Formula	Space group	System	Functional	Remark	Result
amorphous SiO$_2$ with a surface OH density of 4.1 nm⁻²	-	Cl atom (in Cl2Sn; bonded to Sn; one of 2 alike) of the adsorbed product of the step O-H* + O-SnCl3* → (O)2SnCl2* + HCl (earlier: SnCl4 binds at O-H and loses Cl as HCl), 0.69 nm⁻² coverage	r2SCAN ΔSCF on r2SCAN+rVV10 geometries	its lab check passed, but had no case like this; one small patch, and a learned potential made the glass; the surface is metastable, as it has a lower form; the product may have lower forms	BE(Cl 2p3/2) relative to E$_{vac}$ of the surface prior to adsorption (single-line experimental calibration) 205.65 eV
wurtzite GaN	-	Si–vacancy defect pair ($\mathrm{Si_{Ga}}$–$\mathrm{V_{Ga}}$), charge 0, C1 symmetry, atom: the defect's Si, with 4 N as neighbours	r2SCAN	the ground state's spin is unsure	on-site IFC along the stiffest principal axis (rest of the lattice fixed) 38.2 eV/Å²; second-largest eigenvalue of the single-atom Hessian (all other atoms frozen) 27.5 eV/Å²; on-site IFC (softest axis, other atoms fixed) 26.1 eV/Å²
Ge(110) with one H on each top Ge atom	-	etch step Cl2(g) → Cl (on a further Ge) + Cl (on the site's own Ge and its neighbour Ge), with the surface's Ge-Ge and Ge-Ge parted (the first reaction of Cl2 near the Ge-Ge back bond of (*Ge)(*GeH)2GeCl), 1.36 nm² slab cell	transition-state theory on HSE06-D3(BJ)//r2SCAN+rVV10	r2SCAN+rVV10 missed its lab check on barriers; another bond may react more easily	lg(r/s⁻¹) per free surface site at 25 °C, starting from the gas at a pressure of 1 Torr -7.4; lg(r/s⁻¹) per free surface site at 250 °C, starting from the gas at a pressure of 1 Torr -3.1; lg(r/s⁻¹) per free surface site at 600 °C, starting from the gas at a pressure of 1 Torr -0.6; log10 of the rate coefficient in s⁻¹ for crossing the activation barrier from the adsorbed state, 25 °C -1.4; log10 of the rate coefficient in s⁻¹ for crossing the activation barrier from the adsorbed state, 250 °C 4.6; log10 of the rate coefficient in s⁻¹ for crossing the activation barrier from the adsorbed state, 600 °C 7.7
orthorhombic antipolar Hf$_{0.75}$Zr$_{0.25}$O$_2$ (space group No. 61, Pbca) containing titanium on 6.25% of its cation sites	-	stress-free, Hf$_{23}$Zr$_7$Ti$_2$O$_{64}$ SQS supercell, one configuration	r2SCAN+rVV10	-	average AIM (Bader) charge of Ti 2.36 e; average AIM (Bader) charge of Hf 2.73 e; average AIM (Bader) charge of Zr 2.69 e; average AIM (Bader) charge of O -1.35 e
the reactant complex of the gas-phase ligand exchange SiH2ClCH3 + BH3 → SiH3Cl + BH2CH3	-	singlet	ωB97X-D3(BJ)	-	B–C distance (bond formed in the reaction) 3.16 Å; MBO of the B–C bond that forms in the reaction 0.00
amorphous gallium-zinc oxide (2:1 Ga:Zn)	-	Ga atom (neighbours O at 1.84, 1.89 and 1.89 Å; H at 1.56 Å; nearest metal Zn at 3.15 Å; 1.56 Å from the defect) at an O vacancy holding two H (charge 0; as two H on metals; the missing O was bonded to 2 Ga and 1 Zn; nearest metals Ga at 2.0 Å, Zn at 2.0 Å, Ga at 2.3 Å, Ga at 3.2 Å and Ga at 3.2 Å)	r2SCAN	such values missed their lab check; a learned potential made the glass	⁷¹Ga QCC (C_Q) -19.4 MHz; EFG tensor asymmetry 0.56
Ir	Fm-3m	randomly placed As atoms on Ir sites, 12.0 per 100 lattice sites	PBEsol	-	RMS atomic displacement from lattice sites 0.10 Å; maximum principal strain across cells, referenced to the volume-matched perfect crystal, with an uncertainty of up to 2 percentage points 0.3 %
gaseous ZnEt(NCO)	-	name: ethyl(isocyanato)zinc	binary-encounter-Bethe (BEB) theory on Hartree-Fock orbitals with an ωB97M-V threshold	this method missed its lab check	peak electron-impact TICS 12.0 Å²
H$_3$PO$_4$-assisted hydrolysis of the Si–Ge bond in the SiGe cluster model Si(GeH$_3$)$_3$-GeH$_3$ in aqueous solution	-	reactants plus 3 explicit H2O, etchant conc. 1 M, direct non-adduct route	PBE0-D3(BJ)/SMD//B3LYP-D4	this method missed its lab check	ΔG$_{RC}$ relative to isolated reactants (T = 25 °C) 35.9 kJ/mol; free energy at 25 °C of the bond-cleaved intermediate with a new group on the centre, relative to the isolated reactants 124.4 kJ/mol; relative Gibbs energy of TS2 (2 H transfers, 25 °C, separated reactants = 0) 124.3 kJ/mol; product-complex free energy at 25 °C, referenced to the free reactants 15.8 kJ/mol
gas-phase Al(CH$_3$CH(CH$_3$)O)(CH$_3$)Cl + HCl → Al(CH$_3$CH(CH$_3$)O)Cl$_2$ + CH$_4$	-	-	PW6B95-D3(BJ)//ωB97X-D3(BJ)	the same calculation in ωB97M-V missed its lab check on activation energies	298 K activation enthalpy for the singlet channel measured from the separated-reactant asymptote 13.1 kJ/mol
the reactant complex of the gas-phase ligand exchange Pt(CH3)Cl(CO)2 + Al(CH3)3 → Pt(CH3)2(CO)2 + Al(CH3)2Cl	-	singlet	ωB97X-D3(BJ)	-	S − S(separated reactants) at 298 K and 1 bar -171.1 J/(mol K); Σq_Hirshfeld (atoms of reactant 1) 0.33 e
first intermediate in the aqueous cleavage of the Hf-O bond of Hf(OSiH3)2(OH)-OSiH3 (a cluster model of a silicate of Hf) by H2O2 (keeping its O-O bond)	-	3 further explicit waters, etchant at 1 mol/L, a path on which the metal first binds the new group; at this point: with the bond whole and a new group other than water on the metal	ωB97M-V/SMD//B3LYP-D4	-	WBI(Hf–O_leaving) 0.74; IAO partial charge of the central Hf 1.67 e; leaving-oxygen IAO charge -0.95 e
the reaction H2O* → OH* + H* on Mo(321) precovered with 7.2 Br per nm²	-	1.11 nm² cell	r2SCAN+rVV10//rev-vdW-DF2	the same calculation in rev-vdW-DF2 missed its lab check on clean surfaces' barriers	activation energy (E$_a$) relative to the adsorbed reactant state 0.57 eV; reverse activation barrier from the separately adsorbed products 1.97 eV; transition-state energy relative to that on the clean surface, both referenced to the gas phase 0.32 eV
wurtzite ZnO(0001), fluorinated, bridging F at 5.6 nm⁻²	-	etch step *ZnF2 + *O + HF(g) + HF(g) → *ZnF2-F + *O-H + HF(g), where F is shared with Zn and Zn (HF splitting its H-F bond over ZnF2 and O, with a second HF as the proton's relay), A$_{cell}$ = 1.08 nm²	RPBE//r2SCAN+rVV10	not checked against measurements; a barrierless path may exist; a higher saddle may lie on the way; the polar slab has an unscreened field; the saddle covers only a later part of the step	E$_a$ (from the adsorbed state) 0.58 eV; transition-state energy relative to the separated reactants -0.39 eV
surface dissociation step RuF5* + * → RuF4* + F* on Al/Ru-terminated RuAl(110)	-	-	r2SCAN+rVV10//rev-vdW-DF2	the same calculation in rev-vdW-DF2 missed its lab check; the energy of spin polarization is rev-vdW-DF2's; it probably has a faster way to split; the slab's lower magnetic state isn't used; further bonds break past the saddle	activation energy (E$_a$) relative to the adsorbed reactant state 0.13 eV; saddle-point energy with respect to the gaseous reactant -5.42 eV
TaCl5 adsorbed on Si-terminated TaSi2(10-12) precovered with 7.9 Cl per nm²	-	1.53 nm² cell	RPBE//rev-vdW-DF2	the same calculation in rev-vdW-DF2 missed its lab check on clean surfaces; the surface itself rearranges; the layer rearranges into a lower form than its reference; may include a further rebuilding of the surface	adsorption energy E$_{ads}$ (negative = bound) 0.23 eV
amorphous indium-gallium oxide (1:1 In:Ga)	-	Ga atom (bonded to 4 O; to 5 O without the defect; 2.95 Å from the defect) at an O vacancy holding one H (charge -1; as H on metal; the missing O was bonded to 1 In and 2 Ga; nearest metals Ga at 1.7 Å, In at 2.0 Å, Ga at 3.0 Å, Ga at 3.5 Å and Ga at 3.5 Å)	r2SCAN	not checked against measurements; a learned potential made the glass; it may ionize in a larger cell; metals trap two of the electrons, and in HSE06 such forms are almost never as stable as charge +1; includes a lasting rearrangement of the glass; without the cell's charged background, about 0.2 eV higher per unit of positive charge; with the core hole its sign may differ	Ga 1s XPS binding energy shift (initial-state approximation) referenced to the mean of all Ga sites in the defect-free film -0.11 eV; Ga 1s BE shift (initial state only, same atom, defective minus pristine) -0.10 eV
Si$_2$Cl$_6$ adsorbate on tetragonal MoSi$_2$(112) (Si termination) precovered with (CH$_3$)$_3$CN at 2.4 nm⁻²	-	slab cell with a surface area of 1.65 nm²	rev-vdW-DF2	this method missed its lab check on clean surfaces; the clean surface's cell may differ in width	change in adsorption energy relative to the clean surface (positive = weaker binding) 0.06 eV
a shorted capacitor of wurtzite Al0.86B0.14N (0001) between N-ended NbN(111) electrodes	-	8 cation planes thick, ordered alloy with zigzag chains of the rarer cation, rock-salt NbN strained to fit the film, single domain, planes counted from the interface that the polarization points away from	r2SCAN+rVV10	not checked against measurements; an electrode reconstructed; an interface reacted	N(E$_F$) in cation plane 1 0.00049 per eV per cation; N(E$_F$) in cation plane 2 4.6e-05 per eV per cation; N(E$_F$) in cation plane 3 5.3e-06 per eV per cation; N(E$_F$) in cation plane 4 3.9e-06 per eV per cation; N(E$_F$) in cation plane 5 2.5e-05 per eV per cation; N(E$_F$) in cation plane 6 0.00015 per eV per cation
β-Si$_3$N$_4$(0001) with a NH$_2$ coverage of 6.0 nm⁻² and a NH coverage of 6.0 nm⁻²	-	etch step (*N)2(*NH)SiF + HF(g) + H2O(g) → (*N)2SiF2···*NH2 + H2O(g) (HF adding across the Si-N back bond (to *NH), with H2O as the proton's relay), 1.50 nm² slab cell	RPBE//r2SCAN+rVV10	not checked against measurements	E$_{coads}$ of both molecules before reaction (negative if bound) -0.60 eV; reaction energy ΔE = E(separated products) − E(separated reactants) 0.68 eV; ΔE$_{rxn}$ (separated reactants → adsorbed products, before desorption) 0.49 eV; ΔE$_{des}$ of the gaseous product 0.20 eV
intergranular diffusion of H along the Σ5 (310)[001] symmetrical tilt boundary in fcc Cu	-	-	PBEsol	the same calculation in r2SCAN missed its lab check	ΔE$_{sub}$ of H relative to the most stable H state there 0.62 eV; energy difference between interstitial H and the most stable state of H there 0.00 eV
hafnium oxide HfO$_2$	Pca2$_1$	Ti–Zr defect pair ($\mathrm{Ti_{Hf}}$–$\mathrm{Zr_{Hf}}$), charge -1, spin 1/2, about C1 symmetry, nucleus: Zr with 7 O at 2.04 to 2.30 Å, part of the defect, 3.73 Å from the atom with the most spin	PBEsol on HSE06 geometries	the electron may be partly the host's own	site spin magnetisation (Voronoi-cell integration) 0.021 electrons
an N vacancy near the interface of SiO2 on GaN(1-100)	-	0.5 Å into the GaN from interface 1, at a site bonded to 3 Ga + 1 Si, Fermi level at the VBM of GaN, against N2 molecules	r2SCAN	one site in one model; not checked against measurements	defect formation energy in charge state -1 6.33 eV; defect formation energy in charge state -2 9.82 eV
O vacancy close to the o-HfO$_2$(100)/a-Al$_2$O$_3$ heterointerface	-	2.8 Å into the orthorhombic HfO2 from interface 2, at a site bonded to 4 Hf, Fermi level at the VBM of orthorhombic HfO2, against O2 molecules	HISS	one site in one model; not checked against measurements	defect formation energy in charge state +1 2.24 eV; defect formation energy in charge state 0 6.62 eV; defect formation energy in charge state -1 12.72 eV; defect formation energy in charge state -2 19.10 eV